RPBE//rev-vdW-DF2 predicts that CC(O)CCO* dissociation to 2 CCO* on Mo(321) has a forward barrier E_a,fwd, referenced to the adsorbed reactant of 0.92 eV. rev-vdW-DF2 gives the reaction RuO(OH)* → RuO2* + H* on Ru(10-11) (remark: this method missed its lab check) a forward barrier E_a,fwd, referenced to the adsorbed reactant of 0.92 eV.